Calculated properties

DFT-HSE06 run on C9H3DyO6 [P4322] (remark: 4f levels left out) finished: calculated electronic band gap = 4.93 eV
DFT-r2SCAN run on Mg2 O4 Pd1 [No. 74] finished: calculated electronic band gap = 1.06 eV